magnesium aluminum selenide MgAl₂Se₄, Cd_{Al} in a sheet, 1-in-8 replacement
functional: hybrid DFT (HSE06)
remark: doubtful: it includes the strain energy of another functional's geometry
substitution energy: 1.93 eV

L12 TaRh3 (Pm-3m), (111) surface, 8.9 Å film
functional: optB88-vdW
remark: doubtful: it includes the strain energy of another functional's geometry
surface energy: 2.65 J/m²

niobium vanadium carbide NbVC (Pnma, #62)
functional: DFT (PBEsol)
volume: 12.3 Å³ per atom

titanium tantalum niobium germanide TiTa₃Nb₂Ge₃ (R3, #146)
functional: PET-OMat-S (machine-learned potential)
elastic constant C11: 188.7 GPa
elastic constant C12: 105.4 GPa
elastic constant C13: 119.4 GPa
elastic constant C33: 235.1 GPa
elastic constant C44: 53.84 GPa